formula & space group & functional & formation energy [eV/atom] \\
\hline
Cl1 F2 Mo1 & #136 & r²SCAN+U & -2.26 \\